[hybrid DFT (HSE06)] SiO2 on the polar faces of 4H-SiC, C atom (bonded to 1 C at 1.57 Å and 3 Si at 1.92 to 1.94 Å; 1.7 Å from the defect's centre; 5.9 Å into the 4H-SiC from the interface at the C face (000-1) of 4H-SiC) at a Si vacancy (charge +1; spin moment 1 μB; 6.4 Å into the 4H-SiC from the interface at the C face (000-1) of 4H-SiC) in a stack (remark: one small model of the interface; atoms move off their sites): ground-state IAO charge of C = -0.75 e